Calculations on a neutral vacant Mo site in Sc₃MoN₄ (space group #13) (calculated in a cell of 32 atoms) with r²SCAN+SOC yield a density of states within about 0.4 eV of the Fermi level of 0.186 states/eV per atom.